Calculated properties

According to vdW-DF-cx, HfSnPtSeS5 (space group P1) (remark: doubtful: it includes the strain energy of another functional's geometry) has an energy relative to the composition-weighted average of HfSnPtS6 and HfSnPtSe6 in their P312 forms of -3.451 meV/atom.
At the vdW-DF-cx level, PtSnHfSe5S (space group P1, #1) (remark: doubtful: it includes the strain energy of another functional's geometry) shows an energy relative to the composition-weighted average of HfSnPtS6 and HfSnPtSe6 in their P312 forms of -8.145 meV/atom.